Simulation summary

At the hybrid DFT (HSE06) level, the (110) surface of Ti2Fe in I4/mmm (8.3 Å film) (remark: doubtful: it includes the strain energy of another functional's geometry) shows a surface energy of 2.3 J/m².

At the DFT (r2SCAN) level, a (010)-oriented Al$_5$Rh$_6$Hf surface in Cmmm (thickness t = 12.6 Å) shows a surface energy of 1.9 J/m².

According to DFT (PBEsol), a (010)-oriented AgPt surface in Pmmn (thickness t = 9.4 Å) (remark: doubtful: the cells may differ in a second way, such as a distortion that only some of them made, so their differences needn't come from the stated change) has a surface energy of 1.3 J/m².

At the hybrid DFT (HSE06) level, a (11-20)-oriented AlAuHf surface in P-6m2 (thickness t = 11.0 Å) (remark: doubtful: it includes the strain energy of another functional's geometry) shows a surface energy of 1.8 J/m².